Computed values

At the one-shot HSE06 on r2SCAN+rVV10 orbitals and geometries level, an m-ZrO2 (-101) slab in vacuum (P21/c, 8 cation layers) (3 HF adsorbed on each surface per 35 Å² cell) (remark: not checked against measurements; sensitive to the arrangement of H; the k-mesh can miss a band edge) shows an ionisation potential averaged over the two faces of 8.75 eV, an E_vac − E_CBM averaged over both faces of 3.24 eV and a theoretical bandgap (counting any surface states) of 5.51 eV.
At the r2SCAN+rVV10 level, a free-standing (011) slab of polar orthorhombic (Pca21) HfO2 with 8 cation layers (polar axis along c, 5 H2O adsorbed on each surface per 37 Å² cell) (remark: the same calculation in HSE06 missed its lab check; some molecules are loosely bound and turn easily; sensitive to the arrangement of H; the k-mesh can miss a band edge) shows a bulk-based ionization potential (IP) of the positive polar face of 5.01 eV and an ionisation energy from the bulk band edge (polarisation's negative face) of 7.51 eV.
At the r2SCAN+rVV10 level, a freestanding (001)-oriented antipolar Pbca Hf0.5Zr0.5O2 thin film with a thickness of 4 cation layers (indexed with a = 10.0 Å, b = 5.2 Å, c = 5.1 Å, alternating Hf/Zr layers, no adsorbates) (remark: the same calculation in HSE06 missed its lab check; the k-mesh can miss a band edge) shows an ionization energy from the bulk VBM averaged over both surfaces of 7.42 eV.